r²SCAN+SOC predicts that the (001) surface plane of orthorhombic Pd8GaGe2 (Immm) (17.4 Å thick film) (remark: doubtful: it includes the strain energy of another functional's geometry) has a surface energy per unit area of 1.41 J m⁻².

BEEF-vdW predicts that a neutral Sn vacancy in MnFe2Sn (R-3m) (32-atom cell) (remark: doubtful) has a density of electronic states g(E) within roughly 0.4 eV on either side of the Fermi level of 0.967 states/eV per atom, a spin polarisation of the electronic states near the Fermi level of -4.80 %, a total magnetic moment per cell of 15.04 μ_B and a maximum local spin moment of 3.193 μ_B.

r²SCAN+SOC gives gallium on the silicon site (next to 1 Ge, 4 Mo, 4 Si and 1 W) in orthorhombic W2MoGe3Si3 (Fmm2) (sublattice concentration 1/12) (remark: doubtful: it includes the strain energy of another functional's geometry) a substitution energy of 0.44 eV.

r²SCAN+rVV10 gives the (110) surface plane of tetragonal V2NiCu (P4/mmm) (5.3 Å thick film) a surface energy per unit area of 2.87 J m⁻².

LDA gives the (11-20) surface of Y2SnN (P63/mmc) (8.7 Å film) (remark: doubtful: it includes the strain energy of another functional's geometry) a surface energy per unit area of 1.47 J m⁻².

optB88-vdW gives the (100) surface plane of tetragonal Rh3Cu (I4/mmm) (7.5 Å thick film) a calculated energy gap of 0.00 eV.

PBEsol predicts that TiV4Pt5 (P4/mmm) has a ΔEf of -0.65 eV/atom.

PBEsol gives the (11-20) surface plane of trigonal Mo3MnAl2C2 (P3m1) (5.9 Å thick film) a net magnetization of 0.28 μ_B/atom.